DFT results

rock-salt SnTe in Fm-3m, (001) surface, 6.3 Å film | WC (remark: doubtful: it includes the strain energy of another functional's geometry) | surface formation energy 0.20 J m-2
Ge2N2O(110) surface in Imm2, orthorhombic, 5.9 Å thick film | PBEsol+D3 | surface formation energy 1.85 J m-2
Cu in Fm-3m, (111) surface, 10.3 Å film | PBEsol | surface formation energy 1.62 J m-2; vs experiment: Cu (Fm-3m): mean surface energy = 1.67 J/m² (near melting point)
WMoSb2(11-20) surface in P-6m2, hexagonal, 7.1 Å thick film | PET-OMat-S (machine-learned potential) | surface formation energy 0.59 J m-2
CrSb2(010) surface in Pnnm, orthorhombic, 13.5 Å thick film | PBEsol | surface formation energy 1.06 J m-2
ScAlO3(11-20) surface in R3c, rhombohedral, 7.6 Å thick film | r2SCAN | surface formation energy 1.70 J m-2
AgTlSe(010) surface in Pnma, orthorhombic, 4.6 Å thick film | PET-MAD-S 1.6 (machine-learned potential) | surface formation energy 0.26 J m-2
Sc2Ni2In(100) surface in P4/mbm, tetragonal, 7.1 Å thick film | r2SCAN (remark: doubtful: it includes the strain energy of another functional's geometry) | surface formation energy 1.61 J m-2
B3Al2As5(100) surface in C2, monoclinic, 4.1 Å thick film | r2SCAN | surface formation energy 1.21 J m-2
theta-Al2O3 in C2/m, (001) surface, 16.4 Å film | PBEsol | surface formation energy 1.67 J m-2; vs experiment: Al2O3 (phase not stated): mean surface energy = 0.905 J/m² (face)
ZnSe(110) surface, 4.0 Å thick film | PBE+D4 (remark: doubtful: it includes the strain energy of another functional's geometry) | surface formation energy 0.45 J m-2; vs experiment: surface energy = 0.6 J/m² ((110) face, fracture energy, fracture experiments)
YScN2(010) surface in C2/m, monoclinic, 5.0 Å thick film | LDA (remark: doubtful: it includes the strain energy of another functional's geometry) | surface formation energy 3.03 J m-2